At the DFT-HSE06 level, a Si vacancy near the interface of HfO2/SiO2 on Si0.75Ge0.25(001) strained to Si (7.3 Å into the Si0.75Ge0.25 from interface 1, the upper (001) face of Si0.75Ge0.25 against SiO2, at a site bonded to 2 Ge + 2 Si) (remark: one site in one model; not converged with the cell's size; a charge may be bound only by the small cell; an unsure charge correction; this method missed its lab check) shows an E(0/-4) − E_V, with E_V of Si0.75Ge0.25 of 0.02 eV, a depth of the (0/-4) level below the Si0.75Ge0.25 conduction band minimum of 0.90 eV, a Fermi level above the amorphous SiO2 VBM at which charge states 0 and -4 have equal formation energy of 4.26 eV, a trap depth below the conduction band of amorphous SiO2, 0/-4 transition of 3.21 eV, a Fermi level above the amorphous HfO2 VBM at which charge states 0 and -4 have equal formation energy of 3.50 eV and a trap depth below the conduction band of amorphous HfO2, 0/-4 transition of 2.05 eV.